First-principles data

Q: What does DFT-r2SCAN give for orthorhombic Sc2TiAlC4 [Immm]?
A: The formation enthalpy is -0.52 eV atom⁻¹.

Task: estimate the HSEsol result for CsSb2 [C2/m].
Answer: magnetic moment per atom 0.00 μB per atom

Task: estimate the DFT-r2SCAN result for tetragonal CsAuO2 [I41/amd].
Answer: formation enthalpy -0.86 eV atom⁻¹

Q: What does r2SCAN+rVV10 give for hexagonal K4CrSe2Cl3 [P63/mmc] (remark: the magnetic order is undecided)?
A: The magnetic moment per atom is 0.30 μB per atom.

Task: estimate the DFT-r2SCAN result for monoclinic Cu2MnFeS4 [Cm].
Answer: calculated band gap 0.00 eV

Q: What does DFT-HSE06 give for orthorhombic KTl2CuO2 [Pnnm]?
A: The calculated band gap is 0.96 eV.

Task: estimate the r2SCAN+U result for tetragonal RaNd2FeO5 [I4/mcm] (remark: 4f moments left out).
Answer: magnetic moment per atom 0.00 μB per atom

Task: estimate the DFT-r2SCAN result for tetragonal Th2Pt2Sn [P4/mbm].
Answer: formation enthalpy -1.22 eV atom⁻¹

Q: What does DFT-HSE06 give for Na3Li5F8 [F222]?
A: The calculated minimum direct energy gap is 9.89 eV.

Q: What does DFT-r2SCAN give for tetragonal KSrRu4As4 [P4/mmm]?
A: The B0 is 60 GPa.

Task: estimate the DFT-r2SCAN result for tetragonal Hf3Ni4Sb4 [I-42m].
Answer: theoretical density 9.59 g/cc, energy relative to competing phases -99 meV atom⁻¹ and cohesive energy Ec 5.02 eV atom⁻¹

Q: What does the RPA on formation and cohesion (on PBEsol's orbitals) give for tetragonal Ti2Ga3 [P4/m] (remark: from hcp Ti)?
A: The random-phase-approximation (RPA) formation energy is -0.50 eV atom⁻¹.

Task: estimate the r2SCAN+rVV10 result for monoclinic Mn2PN3 [Cc].
Answer: calculated minimum direct energy gap 1.79 eV

Q: What does r2SCAN+rVV10 give for GdAlO3 perovskite [Pnma]?
A: The modulus of rigidity (G) is 125 GPa and the elastic modulus is 313 GPa.
In the lab, it shows a shear modulus of 120 GPa (perovskite, isotropic aggregate).

Q: What does DFT-r2SCAN give for tetragonal HfNbGe [I4/mmm]?
A: The formation enthalpy is -0.69 eV atom⁻¹.

Q: What does the filling of voids (a learned potential's choice of filling) give for cubic V3Al [Fm-3m] (element: N)?
A: The number of N atoms inserted per formula unit is 1.